Within PBEsol, SrAg2Zn2 [I4/mmm, #139] is found to have a bulk modulus of 60 GPa. Within PBEsol, SrAg3Ga2 [P6/mmm, #191] is found to have a resistivity at 300 K of 25 μΩ cm. CrCu5 [Cmmm, #65] was studied in r2SCAN+rVV10 (remark: not the ground state), where its net magnetic moment equals 0.7 μB per atom. Within vdW-DF3-opt2, NaAgIn2S4 [I-4, #82] is found to have a calculated band gap of 1.0 eV. GeSiN2O [Cm, #8] was studied in HLE17, where its calculated smallest direct gap equals 4.412 eV. HfGeO4 [Cmmm] was studied in LDA, where its hole mass (harmonic mean over directions) equals 1.680 m_e. Sc2Pd2LiAu [Amm2, #38] was studied in r2SCAN, where its formation energy equals -0.7 eV per atom. Within r2SCAN, rock-salt CaO [Fm-3m] (-0.8% uniaxial strain along [110]) is found to have a static dielectric constant of 14. As measured, unstrained CaO (Fm-3m) has a static permittivity of 11.8 (ceramic, at 1 MHz). PtCu3 [Pm-3m, #221] (+2% [110] uniaxial strain) was studied in PET-OMAD-S (machine-learned potential), where its energy relative to the unstrained cell equals 2.295 meV/atom and its uniaxial stress, positive in tension equals 2.798 GPa. Within vdW-DF-cx, Cd3SnS2Se2 [Cmmm, #65] is found to have a density of states within about 0.2 eV of the Fermi level of 0.148 states/eV per atom. Within HSE06, MgLaScIn [F-43m, #216] is found to have a volume of 27 Å³ per atom. Cu3WAs2 [P-4m2, #115] (lattice fixed to that of CrCu3As2) was studied in r2SCAN, where its density of states within about 0.2 eV of the Fermi level equals 0.287 states/eV per atom. K4SeSO6 [P3m1] (-2% biaxial strain in the (0001) plane) was studied in r2SCAN+D3(BJ), where its lowest optical phonon at the zone centre (negative if imaginary) equals -64.01 cm⁻¹, its mean electronic relative permittivity equals 2.506, its long-wavelength refractive index (mean over directions) equals 1.583 and its birefringence (extraordinary less ordinary index) equals -0.042. IrGe2 [Pnnm] was studied in HSE12s, where its elastic Debye temperature equals 355.3 K. Ag6AsPS8 [Pm, #6] was studied in r2SCAN, where its volume equals 22 Å³ per atom. Within HSE06, La2Rh2Ag [P2/m, #10] ((001)-plane biaxial strain: +2.4%) is found to have a volume of 24 Å³ per atom. Within HSE03, Nb2Ni3Co [R-3m] (remark: without LO-TO splitting) is found to have a highest zone-center phonon frequency of 394 cm⁻¹. Within LDA, ZrVBr6 [P-31m, #162] (remark: doubtful: it includes the strain energy of another functional's geometry) is found to have a formation energy of -1.5 eV per atom. In2AlNSb2 [I-4m2, #119] was studied in LDA, where its formation energy equals 0.0 eV per atom. Within PET-OMat-S (machine-learned potential), Ag2HgSnSe2Te2 [Fmm2] is found to have a shear modulus (Hill average) of 13.05 GPa, a Young's modulus (Hill average) of 35.18 GPa, a Poisson's ratio (Hill average) of 0.348, a longitudinal speed of sound in a polycrystal of 3.019 km/s, a transverse speed of sound in a polycrystal of 1.457 km/s and an elastic Debye temperature of 153.5 K. Sn3STe5 [R3, #146] was studied in HSE06+D3(BJ) (remark: doubtful: it relaxed to a cell whose proportions differ from the given one's by over 8%), where its density of states within about 0.4 eV of the Fermi level equals 0.285 states/eV per atom. In4NAs3 [P3m1, #156] (at 1.5 GPa) was studied in PBEsol, where its lowest optical phonon at the zone centre (negative if imaginary) equals 29.23 cm⁻¹. BiSbO4 (bismuth antimonate) [P1, #1] was studied in r2SCAN, where its density equals 8.048 g/cm³, its mean distance to the nearest neighbour equals 2.027 Å, its lattice constant a equals 5.007 Å, its lattice constant b equals 5.506 Å, its lattice constant c equals 6.578 Å and its mean distance from Bi to its 4 nearest neighbours equals 2.179 Å. Zr5VN6 [P-3m1, #164] was studied in HISS (remark: not the ground state; doubtful), where its density of states within about 0.4 eV of the Fermi level equals 0.319 states/eV per atom.